With r2SCAN+rVV10, we obtain for monoclinic ZnInGeAs3 [#8] a stiffness coefficient c44 of 42.9 GPa, a stiffness coefficient c55 of 38.5 GPa, a stiffness coefficient c66 of 27.7 GPa, a stiffness coefficient c15 of -3.5 GPa, a stiffness coefficient c25 of -9.7 GPa and a stiffness coefficient c35 of 13.7 GPa.

With r2SCAN+rVV10, we obtain for SnP2Se3S3 [R3] a stiffness coefficient c11 of 80.2 GPa, a stiffness coefficient c12 of 18.5 GPa, a stiffness coefficient c13 of 2.4 GPa, a stiffness coefficient c33 of 30.6 GPa, a stiffness coefficient c44 of 6.8 GPa and a stiffness coefficient c14 of -0.4 GPa.

Calculations on monoclinic LiBH4·H2O [#14] with r2SCAN+rVV10 yield a stiffness coefficient c44 of 8.2 GPa, a stiffness coefficient c55 of 7.1 GPa, a stiffness coefficient c66 of 5.4 GPa, a stiffness coefficient c15 of 6.4 GPa, a stiffness coefficient c25 of 3.5 GPa and a stiffness coefficient c35 of 0.5 GPa.

With r2SCAN+rVV10, we obtain for Y2ZnSb4 [P-4m2] a stiffness coefficient c11 of 125 GPa, a stiffness coefficient c12 of 53.9 GPa, a stiffness coefficient c13 of 50.0 GPa, a stiffness coefficient c33 of 68.8 GPa, a stiffness coefficient c44 of 35.5 GPa and a stiffness coefficient c66 of 55.1 GPa.

With r2SCAN, we obtain for monoclinic Sc2CuAs [#11] a stiffness coefficient c46 of 4.7 GPa.

Calculations on orthorhombic CuScHfSe4 [#74] with r2SCAN yield a stiffness coefficient c11 of 124 GPa, a stiffness coefficient c12 of 42.6 GPa, a stiffness coefficient c13 of 55.4 GPa, a stiffness coefficient c22 of 111 GPa, a stiffness coefficient c23 of 58.9 GPa and a stiffness coefficient c33 of 103 GPa.

With r2SCAN, we obtain for orthorhombic Hf4PtZn3 [#25] a stiffness coefficient c44 of 79.3 GPa, a stiffness coefficient c55 of 41.3 GPa and a stiffness coefficient c66 of 115 GPa.

With r2SCAN, we obtain for half-Heusler LiZnSb a stiffness coefficient c11 of 80.3 GPa, a stiffness coefficient c12 of 30.9 GPa and a stiffness coefficient c44 of 37.4 GPa.